First-principles data

HSE06 predicts that V_Si near the interface of Si0.5Ge0.5 grown pseudomorphically on Si(001) (3.5 Å deep in Si0.5Ge0.5 from interface 1, site coordinated by 2 Ge and 2 Si) (remark: one site in one model; this method missed its lab check) has a vertical charge transition level above the Si0.5Ge0.5 VBM (charge 0 → -1) of 0.52 eV, an E(q = -1, geometry of q = 0) − E(q = -1, relaxed geometry) of 0.15 eV, a vertical charge transition level above the Si0.5Ge0.5 VBM (charge -1 → 0) of 0.21 eV, an E(q = 0, geometry of q = -1) − E(q = 0, relaxed geometry) of 0.15 eV and an offset ΔQ of the potential energy minima in the configuration coordinate diagram, 0/-1 of 2.9 amu^½ Å.
HSE06 gives a Si dangling bond (backed by two Si and one Ge, a model of the Pb1 centre) near the interface of SiO2 on Si0.5Ge0.5(001) pseudomorphic to Si (within Si0.5Ge0.5, 1.0 Å from interface no. 1) (remark: one site in one model; this method failed its lab check on Si and SiC) a vertical charge transition level above the Si0.5Ge0.5 VBM (charge 0 → -1) of 0.88 eV, an E(q = -1, geometry of q = 0) − E(q = -1, relaxed geometry) of 0.37 eV, a vertical charge transition level above the Si0.5Ge0.5 VBM (charge -1 → 0) of 0.06 eV, an E(q = 0, geometry of q = -1) − E(q = 0, relaxed geometry) of 0.45 eV and an offset ΔQ of the potential energy minima in the configuration coordinate diagram, 0/-1 of 3.3 amu^½ Å.